Computed values

Q: What does HSE06 ΔSCF on r2SCAN+rVV10 geometries give for a Cl atom (bonded to Mo; accepting 2 H bonds from O) of intact adsorbed MoO2Cl2 on hydroxylated (-111) surface of monoclinic HfO2 (2.3 terminal OH/nm², 2.3 bridging OH/nm², 2.3 H2O/nm²) (surface coverage 0.76 nm⁻²) (remark: its lab check passed, but had no case like this; a bond of the surface opens)?
A: The Cl 2p3/2 binding energy (referenced to the vacuum level of the adsorbate-free surface, calibrated to one measured line) is 203.08 eV.